{"compound": "LaRh2Si2N", "space_group": "I4/mmm", "system": "phosphorus at the nitrogen position, 1 of 5 replaced", "method": "SevenNet-l3i5 (machine-learned potential)", "substitution energy [eV]": 1.3}
{"compound": "AlB2As3", "space_group": "I-4m2", "system": "germanium at the aluminum position, 1 of 9 replaced", "method": "PBEsol", "substitution energy [eV]": 1.3}
{"compound": "Sr3Zr2RuO9 (strontium zirconium ruthenium oxide)", "space_group": "P4/mmm", "system": "yttrium at the strontium position (site 1 of 2), 1 of 6 replaced", "method": "r2SCAN+D3(BJ)-ATM", "density of states within about 0.4 eV of the Fermi level [states/eV per atom]": 0.120, "spin polarisation near the Fermi level [%]": -82.53, "largest spin moment on one atom [μB]": 1.013}
{"compound": "Mn-Fe-Ni compound MnFe5Ni", "space_group": "R3m", "system": "cobalt at the iron position (site 4 of 5), Co doping level: 5%", "method": "r²SCAN", "density of states within about 0.4 eV of the Fermi level [states/eV per atom]": 0.820, "spin polarisation near the Fermi level [%]": -61.27, "net spin moment of the cell [μB]": 71.8, "largest spin moment on one atom [μB]": 3.386}
{"compound": "Mo5Ge3C", "space_group": "P63/mcm", "system": "tungsten at the molybdenum position (8-fold site), 1 of 20 replaced", "method": "r²SCAN", "density of states within about 0.4 eV of the Fermi level [states/eV per atom]": 0.689}
{"compound": "Fe-Co-Pt-Ni compound FeCoPt4Ni4", "space_group": "P4mm", "system": "(110) facet, thickness t = 7.5 Å", "method": "PBEsol", "surface energy [J/m2]": 2.4}
{"compound": "Na2AgP (sodium silver phosphide)", "space_group": "Cmcm", "system": "mercury at the sodium position, 1 of 16 replaced", "method": "PBEsol", "substitution energy [eV]": 1.2}
{"compound": "2H-ScCuO2", "space_group": "P63/mmc", "system": "lead at the copper position, 1 of 8 replaced", "method": "r²SCAN", "theoretical widest gap near the Fermi level [eV]": 1.119, "theoretical gap between filled and empty levels [eV]": 0.000, "experimental value": "undoped ScCuO2 (phase not stated): optical gap = 3.3 eV"}
{"compound": "Y-Co-Al compound Y2CoAl", "space_group": "P4/mmm", "system": "(110) facet, thickness t = 4.8 Å", "method": "r²SCAN", "density of states within about 0.2 eV of the Fermi level [states/eV per atom]": 0.730, "largest spin moment on one atom [μB]": 1.653}
{"compound": "In3SeF7", "space_group": "P3m1", "system": "two-dimensional structure, layer count 1", "method": "r2SCAN+D4", "remark": "doubtful", "ionization energy [eV]": 7.9}
{"compound": "Ta2Mo3S10", "system": "neutral S-on-Mo antisite (site 3 of 3) in a sheet, 30-atom cell, from the pure elements", "method": "r²SCAN", "formation energy [eV]": 5.4}
{"compound": "Hf2Zr2SnS10", "space_group": "C2/m", "system": "sheet, 1 layer", "method": "HSE06+D3(BJ)", "electron affinity [eV]": 5.3}